Simulation summary

We ran PBEsol ΔSCF on r²SCAN+rVV10 geometries on an O atom (bonded to Mo, and to Ti of the surface) of intact adsorbed MoO2Cl2 on hydroxylated anatase TiO2(001), with 4.7 terminal OH per nm² (coverage 0.78 per nm²) (remark: its lab check passed, but had no case like this; the real surface's full reconstruction is left out) and found that its EB(O 1s) (adsorbate-free surface E_vac = 0, calibrated to one experimental line) is 536.86 eV and its O 1s CLS relative to the substrate component is 1.18 eV. When the etch step NF3(g) → F (on 1 Ga) + NF2 (on 1 As) (NF3 breaking its N-F bond) on clean (110) facet of GaAs (1.35 nm² cell) is calculated with HSE06-D3(BJ)//r²SCAN+rVV10 (remark: not checked against measurements), the energy barrier from the adsorbed reactants to the transition state is 0.37 eV, the transition-state energy relative to the separated reactants is 0.17 eV, the reverse activation barrier is 2.12 eV and the effective barrier (largest energy rise from an earlier to a later state along the pathway) is 0.37 eV. We ran r²SCAN on a free-standing 3.99 nm thick (110) film of Nb in Im-3m (17 atomic layers, 300 K, current along [001]) (remark: not checked against measurements; a lower magnetic state may have been missed) and found that its ballistic Landauer conductance per width is 88.7 G₀/nm, its Sharvin conductance per unit cross section GSh/A is 1.72 ×10¹⁵ S/m², its ballistic G/A as a fraction of the bulk value is 0.902 and its fraction of bulk conductivity at the same constant scattering time is 0.838. When an N atom (in C8H20HfN2; bonded to 2 C and Hf; one of 2 alike) of the adsorbed product of the step O-H* + O-Hf(NEt2)3* → (O)2Hf(NEt2)2* + HNEt2 (earlier: Hf(NEt2)4 binds at O-H and loses NEt2 as HNEt2) on amorphous SiO2 surface with OH at an areal density of 4.1 nm⁻² (coverage 0.69 per nm²) is calculated with HSE06 ΔSCF on r²SCAN+rVV10 geometries (remark: not checked against measurements; one small patch, and a learned potential made the glass; the surface is metastable, as it has a lower form; the product may have lower forms), the core-level N 1s binding-energy shift relative to N bonded to 2 C and Hf in gaseous Hf(NEt2)4 is 0.17 eV. When Ruddlesden-Popper Sr4Ti3O10 with 1 La_Sr + 1 Na_Sr in a supercell of 2 formula units (lowest arrangement found, stress-free, space group P1, the ideal Ruddlesden-Popper cell's axes a ≤ b) is calculated with DFT-LDA (remark: not checked against measurements; the Ruddlesden-Popper cell can't hold tilts that may lower it; the cell is polar, so this may be a frozen ferroelectric's response; includes local shifts around the defects), the ionic contribution to the polarization based on formal charges is 4.1 μC cm⁻². We ran PBEsol (partly with r²SCAN force constants) + T-matrix and Boltzmann transport on interstitial Co in zinc-blende BP in F-43m, cubic (charge +1, 2 unpaired electrons, no free-carrier scattering, 1e20 defects/cm³) (remark: the same calculation in r2SCAN missed its lab check on dopants that give free carriers; leaves out scattering by the defect's spin or reorientation; from a small supercell, whose images affect the defect strongly) and found that its mean inverse phonon lifetime at 1.5 THz from defect-induced force-constant changes alone is 0.0028 ns⁻¹, its mean inverse phonon lifetime at 2 THz from defect-induced force-constant changes alone is 0.010 ns⁻¹, its mean inverse phonon lifetime at 3 THz from defect-induced force-constant changes alone is 0.076 ns⁻¹, its mean inverse phonon lifetime at 4 THz from defect-induced force-constant changes alone is 0.42 ns⁻¹, its mean inverse phonon lifetime at 6 THz from defect-induced force-constant changes alone is 15 ns⁻¹ and its mean inverse phonon lifetime at 8 THz from defect-induced force-constant changes alone is 74 ns⁻¹. We ran r²SCAN+rVV10 on hexafluorobutadiene adsorbed on bare θ-TaN(0001), ending in Ta (coverage 1.12 per nm², intact) (remark: the surface is metastable, as it has a lower form; at best metastable, as a reacted form is lower in r2SCAN+rVV10) and found that its E_def,surf is 0.00 eV, its E_def(adsorbate) is 0.01 eV, its interaction energy of the deformed adsorbate and surface is -0.32 eV and its dispersion component of the adsorption energy from the nonlocal correlation functional is -0.27 eV. When the Sn–vacancy pair in cubic diamond (C) (charge 0, spin 1, about D3d symmetry, nucleus: C with 4 C at 1.51 to 1.56 Å, 1.51 Å from the atom with the most spin, mean of 12 alike) is calculated with r²SCAN on HSE06 geometries (remark: in a test radical the isotropic part was over 25% off the all-electron value), the A_iso(¹³C) is -4.03 MHz and the b(¹³C) (where A∥ = a + 2b) is 0.72 MHz. When an O atom (bonded to 2 Ga and 1 Zn; 3.00 Å from the defect) at an O vacancy with one H 4.1 Å away (charge -1; as H on metal; the missing O was bonded to 2 Ga and 1 Zn; the metals nearest to the vacant site are Zn at 1.3 Å, Ga at 1.4 Å, Ga at 2.5 Å, Ga at 3.3 Å and Ga at 3.7 Å) in amorphous Ga-Zn-O with Ga:Zn = 2:1 is calculated with HSE06 on r²SCAN geometries (remark: such values missed their lab check; a learned potential made the glass; metals trap two of the electrons; includes a lasting rearrangement of the glass), the electric quadrupole coupling constant C_Q of the O-17 nucleus is 5.11 MHz. When an ordered monolayer of the phosphonic acid C12H27O3P (R-PO(OH)2 → RPO3H* + ½ H2, R = dodecyl) on bare WC(0001), ending in W (3.9 molecules per nm², 2 per cell) is calculated with optB88-vdW on rev-vdW-DF2 geometries (remark: not checked against measurements; noisy by about 0.05 eV), the surface work function prior to functionalisation is 5.10 eV. When Hf(cyclo[CCHCHCHCH])Cp(NH) adsorbed on Hf/N-terminated HfN(100) is calculated with rev-vdW-DF2, the Hf–N bond length in the adsorbate is 2.01 Å. We ran detailed balance with unit sticking on rev-vdW-DF2 on Hhfac adsorbed on Rh(100) (Hhfac: hexafluoroacetylacetone (enol)) (remark: this method missed its lab check on binding energies) and found that its log10 of the rate constant for desorption in s⁻¹ at 200 °C is -6.2, its log10 of the rate constant for desorption in s⁻¹ at 300 °C is -1.8 and its log10 of the rate constant for desorption in s⁻¹ at 400 °C is 1.3. We ran optB88-vdW//rev-vdW-DF2 on H2* → 2 H* on silicon-terminated tetragonal WSi2(112) precovered with 8.0 chlorine atoms per square nanometre (1.24 nm² cell) (remark: the same calculation in rev-vdW-DF2 missed its lab check on clean surfaces' barriers; the layer has a lower arrangement that the search missed; the surface itself rearranges; may include a further rebuilding of the surface; the saddle is mainly another motion than the bond's breaking; it binds differently on the clean surface) and found that its coverage-induced shift of the transition-state energy from its clean-surface value, both relative to the gas phase is 0.04 eV. We ran r²SCAN ΔSCF on an O atom (bonded to 4 Hf at 2.15 to 2.33 Å; 2.4 Å from the defect's centre; 4.1 Å into the monoclinic HfO2(010) from the electrode's outer plane) at H on O's site (1.8 Å into the monoclinic HfO2(010) from the electrode's outer plane) in a stack of monoclinic HfO2(010) between Mo(110) electrodes with 5.6 more O per nm² (remark: atoms' shifts narrowly missed their lab check; one small model of the interface) and found that its ΔEB(O 1s) relative to the same atom in the defect-free system is 0.18 eV. We ran r²SCAN+rVV10 on a gain peak (mostly the antisymmetric deformation of CH3 bonded to N) in the infrared difference spectrum (after less before, reacting groups only, field normal to the surface, 20 cm-1 line width) of the step Ta(NMe2)5 → Ta(NMe2)4* + NMe2* on bare ruthenium (0001) substrate (1.0 nm² cell) (remark: such values missed their lab check in r2SCAN+rVV10; the product may have lower forms) and found that its wave number (harmonic) is 1497 cm-1. We ran r²SCAN on a Si dangling bond (backed by three O) with added OH near the interface of SiO2 on Si(001) (model 2) (2.6 Å into the amorphous SiO2 from interface 1) (remark: one site in one model; shallow levels aren't counted; a lower structure may be missing; its depth differs with its charge) and found that its equilibrium charge state for any Fermi level position in the Si gap is 0.00 e. When gaseous CoF(NH2) (name: amidofluorocobalt) is calculated with G0W0@ωB97X-D3(BJ)//ωB97X-D3(BJ) (remark: not checked against measurements), the negative of the energy of occupied level 19 relative to vacuum, counted from the highest, degenerate levels grouped is 26.2 eV and the negative of the energy of occupied level 20 relative to vacuum, counted from the highest, degenerate levels grouped is 34.4 eV. When the reaction Cu(CF2C(O)CHC(CF3)O)(cod)* → Cu(CF2C(O)CHC(CF3)O)* + cod* on Al/Cu-terminated η2-CuAl(001) (axes b < c < a) (cod: 1,5-cyclooctadiene) is calculated with harmonic transition-state theory on RPBE//rev-vdW-DF2 (remark: only an estimate, as no saddle converged), the decadic logarithm of the forward rate coefficient in s⁻¹ at 200 °C is 3.3, the decadic logarithm of the forward rate coefficient in s⁻¹ at 300 °C is 5.0, the decadic logarithm of the forward rate coefficient in s⁻¹ at 400 °C is 6.2 and the log10 of the reverse rate coefficient in s⁻¹ per surface site at 300 °C, for unit coverages of the reacting species is -1.2. When an O atom (bonded to 1 In and 2 Zn; 3.13 Å from the defect) at interstitial H (charge -1; as H on metal; nearest metals Zn at 1.8 Å, In at 2.0 Å, Zn at 2.0 Å, Ga at 3.1 Å and Zn at 3.6 Å) in amorphous In-Ga-Zn oxide (In:Ga:Zn = 1:3:2) is calculated with HSE06 on r²SCAN geometries (remark: such values missed their lab check; a learned potential made the glass; usually not the lowest form at this charge; includes a lasting rearrangement of the glass), the electric quadrupole coupling constant C_Q of the O-17 nucleus is 6.34 MHz. We ran r²SCAN+rVV10 on a 4-atom Al cluster on the bare InP(110) surface (lowest form found, unreacted with the surface) (remark: this method missed its lab check; may include a change of the surface itself; the intact adatom is only metastable; rests on an intact structure that is metastable against reacting with the surface; the flat form isn't level) and found that its island binding energy per atom with respect to well-separated adatoms (> 0 if bound) is 0.48 eV and its adatom detachment energy (one atom, final state an isolated adatom) is 1.03 eV. We ran ωB97X-D3(BJ) on gaseous S(NEt2)2⁺ (doublet, cation of: bis(diethylamido)sulfur) and found that its zero-point vibrational energy is 7.698 eV. When an In atom (bonded to 5 O; to 4 O without the defect; 2.99 Å from the defect) at interstitial H (charge -1; as a hydroxyl; nearest metals In at 2.6 Å, In at 2.7 Å, In at 2.7 Å, In at 3.0 Å and In at 3.1 Å) in amorphous In-Zn-O with In:Zn = 5:1 is calculated with r²SCAN (remark: such values missed their lab check, which had only other elements; a learned potential made the glass; it may ionize in a larger cell; metals trap two of the electrons, and in HSE06 such forms are almost never as stable as charge +1; includes a lasting rearrangement of the glass), the QCC C_Q for In-115 is -315 MHz and the EFG asymmetry parameter η is 0.84. We ran r²SCAN on Ta on the Hf site complexed with Ba on the Hf site in monoclinic HfO2 in P21/c, monoclinic (net spin 0 μB at charge +1 and 1 μB at charge 0) (remark: one charge is never the lowest (negative U); the carrier changes its orbital on the way; from an extrapolated curve; such barriers missed their lab check, and real ones can be far lower) and found that its electron capture barrier Eb (classical, CCD, initial charge state q = +1) is 0.02 eV and its Marcus barrier for conduction-band electron capture by the +1 charge state is 0.00 eV. When Sb on the Si site in iridium silicide (IrSi) in Pnma, orthorhombic (rich limits set by the pure elements or spontaneous vacancies, ignoring other compounds) is calculated with PBEsol on r²SCAN geometries (remark: not checked against measurements), the dissolution energy of Sb from bulk Sb (Ir-rich) is 0.08 eV and the dissolution energy of Sb from bulk Sb (Si-rich) is 1.53 eV.